Formula  Space group  Functional  Remark  Energy of mixing from InBiO2 and InSbO2 in the R-3m structure [meV/atom]
BiIn4O8Sb3  R-3m, No. 166  GGA-PBEsol  doubtful: the cell and its end members may not have kept one structure  -1.450